Calculated properties

Formula  Space group  System  Method  Remark  Result
amorphous Ga-Zn mixed oxide with a molar Ga-to-Zn ratio of 1:2  -  Zn atom (bonded to 5 O; 2.96 Å from the defect) at an O vacancy holding one H (charge -1; as H on metal; the missing O was bonded to 1 Ga and 2 Zn; nearest metals Zn at 1.5 Å, Ga at 1.6 Å, Zn at 1.9 Å, Ga at 3.2 Å and Zn at 3.2 Å)  HSE06 on r2SCAN geometries  such values missed their lab check; a learned potential made the glass; metals trap two of the electrons, and in HSE06 such forms are almost never as stable as charge +1  ⁶⁷Zn quadrupolar coupling constant C_Q -16.7 MHz
amorphous Al2O3 sandwiched between TiN(001) electrodes with 5.2 additional O atoms/nm²  -  O atom (bonded to 3 Al at 1.73 to 1.90 Å; 2.8 Å from the defect's centre; 3.5 Å into the amorphous Al2O3 from the electrode's outer plane) at interstitial O (1.7 Å into the amorphous Al2O3 from the electrode's outer plane) in a stack  PBEsol ΔSCF on r2SCAN geometries  atoms' shifts narrowly missed their lab check; one small model of the interface; the stack has a lower, rebuilt form; includes a wider rearrangement of the stack; atoms move off their sites; the oxide's binding energies are probably too high  O 1s BE (vs. E_F, calibrated to one measured line) 530.60 eV
ferroelectric LiNbO3  R3c  Cu on Li's site  DD-RSH-CAM  less sure for a partly filled d or f shell; a charge may not be stable; this method missed its lab check  (0/-) defect level below the bottom of the conduction band 0.57 eV
β-Ga2O3  C2/m  Au on Ga's site, charge -2, on the Ga site with 6 O at 1.94 to 2.07 Å  r2SCAN  -  Bader charge on a single O atom at 3.2 Å from the defect centre -1.28 e; avg. Bader charge (2 Ga sites, 3.3 Å from defect center) 2.00 e; Bader charge on a single O atom at 3.3 Å from the defect centre -1.29 e
second intermediate in the cleavage of the Ti–O bond of the TiO2 cluster model Ti(OH)3-OTi(OH)3 by HF2⁻ in aqueous solution  -  no further explicit waters, etchant at 1 mol/L, a path on which the metal first binds the new group; at this point: with the bond whole and a new group other than water on the metal  B3LYP-D4/C-PCM  -  d(Ti–O) for the bond to the leaving group 1.931 Å
interstitial H in amorphous InGaZnO4 of low density (5.24 g/cm³)  -  168-atom sample no. 5, Fermi level at the conduction band minimum, against ½H2  r2SCAN  a learned potential made the glass; not checked against measurements; includes a lasting rearrangement of the glass  lowest formation energy over all sites for a hydroxyl next to two trapped electrons at charge -1 0.18 eV
vanadium aluminum carbide  P63/mmc, no. 194  vacancy-mediated Sc diffusion, occupying the Al lattice site, associated with a missing Al atom  PBEsol on r2SCAN geometries  the same calculation in r2SCAN missed its lab check; an upper bound; diffusion in real samples may be far faster  diffusion activation energy at the equilibrium vacancy concentration, bulk Al reference 3.82 eV
(110)-oriented CuCl surface  -  ligand transfer Cl* + Zn(C2H5)2 → C2H5* + ZnCl(C2H5), which hands C2H5 to a top Cu atom (originally bonded to 3 Cl), 1.60 nm² surface cell  rev-vdW-DF2//r2SCAN+rVV10  not checked against measurements; the whole slab distorted, so it may not be the real surface  E_ads of the reactant prior to reaction (more negative = stronger binding) -0.61 eV; energy of the adsorbed product state with respect to the separated reactants -0.15 eV; energy of the separated products relative to the separated reactants, in the most stable surface configuration found -0.07 eV
P42/nmc tetragonal HfO2, Y on 12.5% of cation sites, compensating O vacancies on 3.12% of O sites  -  lattice-matched to the polar phase's (001) plane under +2% biaxial strain, own minimum-energy orientation, cation disorder from a single Hf28Y4O62 SQS  r2SCAN+rVV10  the tetragonal cell is distorted, and is tetragonal only on average  mean Y charge state from Bader partitioning, positive for electron loss 2.25 e; mean Hf charge state from Bader partitioning, positive for electron loss 2.72 e; mean O charge state from Bader partitioning, positive for electron loss -1.38 e
a single S adatom on Au(100)  -  -  r2SCAN+rVV10  -  adatom–Au bond length (shortest) at the lowest-barrier diffusion transition state 2.31 Å; perpendicular height at the transition state for the most favourable hop, referenced to the clean surface's highest atom 1.74 Å; QTAIM (Bader) charge at the saddle point of the lowest-barrier hop -0.34 e; abs(μ_spin) on the adatom (Hirshfeld, easiest-hop saddle) 0.00 Bohr magnetons
a shorted capacitor of polar (Pca21) Hf0.5Zr0.5O2 (111) between Ru(0001) electrodes  -  6 cation planes thick, ordered alloy, hcp Ru strained to fit the film, abrupt single-domain model, polarization counted from cubic fluorite, with Mg in place of all the outermost cations and 1 O removed for each outermost cation at its top interface, at the top electrode  PBEsol with a finer k-mesh on r2SCAN+rVV10 geometries  the same calculation in r2SCAN+rVV10 missed its lab check; includes any change in the interface's bonding  electron barrier change ΔΦ_n upon polarization switching (away from the electrode minus toward it) 0.56 eV
α-cristobalite SiO2(101) surface with 4.9 single silanol groups per nm²  -  gain peak (mostly the O-H stretch of hydrogen-bonded OH bonded to Si; the higher in wavenumber of 2 such) in the infrared difference spectrum (after less before, reacting groups only, field normal to the surface, 20 cm-1 line width) of the step Hf-O-H* + ZnEt2 → Hf-O-ZnEt* + C2H6 (earlier: HfCl4 binds at O-H and loses Cl as HCl, then H2O replaces the grafted group's Cl with OH, releasing HCl (three times)), cell area 1.6 nm²  r2SCAN+rVV10  such values missed their lab check in r2SCAN+rVV10; the product may have lower forms  harmonic normal-mode frequency 3493 1/cm